{"formula": "indium gallium arsenide InGaAs2", "case": "struck In lattice atom, ZB with CuAu ordering, 4 As nearest neighbours, 144-atom cell, 0 K, PKA direction ~3° off [001], 50° off the nearest-neighbour bond, straight-line miss distance 2.0 Å at the As atom 1.7 Å ahead", "xc": "r2SCAN molecular dynamics", "maximum PKA displacement at a recoil energy of 18.8 eV [Å]": 6.12, "maximum PKA displacement at a recoil energy of 20.6 eV [Å]": 6.27}
{"formula": "disilicon dinitride oxide", "case": "struck N lattice atom, sinoite structure, c < b < a, PKA bonded to 3 Si, 200-atom supercell, 0 K, recoil along [-0.17 1 -0.64], 54° from the direction to a bonded neighbor, impact parameter 1.4 Å with the Si atom 1.0 Å ahead", "xc": "r2SCAN molecular dynamics", "maximum PKA displacement at a recoil energy of 11.9 eV [Å]": 1.32, "maximum PKA displacement at a recoil energy of 14.3 eV [Å]": 1.61, "maximum PKA displacement at a recoil energy of 15.7 eV [Å]": 2.12, "maximum PKA displacement at a recoil energy of 17.2 eV [Å]": 2.82}
{"formula": "cubic gallium monophosphide", "sg": "#216", "case": "struck P lattice atom, PKA coordinated by 4 Ga, 144-atom supercell, 0 K, recoil direction [0.32 -0.48 1], 26° from the direction to a bonded neighbor, impact parameter 1.0 Å with the Ga atom 2.1 Å ahead", "xc": "r2SCAN molecular dynamics", "maximum PKA displacement at a recoil energy of 29.7 eV [Å]": 5.09, "maximum PKA displacement at a recoil energy of 35.7 eV [Å]": 5.29, "maximum PKA displacement at a recoil energy of 42.8 eV [Å]": 8.01}